Compound; Symmetry; Theory; Optical dielectric constant; Refractive index; Birefringence; Reflectivity below the band gap; Electronic part of the polarisability (αel) [Å³ per formula unit]
Ba3Y2O5F2; No. 139; HSE; 3.25; 1.80; 0.066; 0.082; 22.3